First-principles data

Q: What does DFT-HSE06 give for Ta8Ge (I4/mmm) (on the lattice of Ta8In)?
A: The computed band gap E_g is 0.0 eV.